rhombohedral Ti3CdC2 (R-3m, #166); r²SCAN; volume per atom: 13.3 Å^3/atom